Calculated properties

O4 Si1 Sn1 (space group F-43m, #216) by PBE -> theoretical min. direct gap 2.983 eV
zinc tin oxide (ZnSnO$_3$) (space group C2/m, #12), +3% uniaxial strain along [001] by rigid-ion Morse (force field) -> atomic volume 12 A^3/atom